Computed values

Formula  Space group  Method  Elastic shear modulus [GPa]  Young modulus [GPa]
Ni$_2$FeSbO$_6$  R3, rhombohedral  r2SCAN+U  93  241
Rh$_4$Zn$_3$As  P4/mmm, tetragonal  DFT-PBEsol  79  209.6
CdSnSbP  Cc, monoclinic  r2SCAN+rVV10  25  65
Li2CuAl  F-43m  DFT (r2SCAN)  37  91